DFT results

Within DFT-r2SCAN, interfacial diffusion of H at the Cu(111)/Ti(0001) coincidence interface (matched at 4:3 surface cells, rotated by 30°, Ti strained by -0.6% and -0.6%) (remark: this method missed its lab check; an idealized interface) is found to have an energy penalty for substitutional occupancy by H relative to its most stable state there of 0.87 eV.
H diffusion along the (21-31) twin boundary in hcp Ru was studied in DFT-r2SCAN (remark: this method missed its lab check), where its energy penalty for substitutional occupancy by H relative to its most stable state there equals 1.31 eV and its excess energy of H on an interstitial site over the most favorable H configuration there equals 0.00 eV.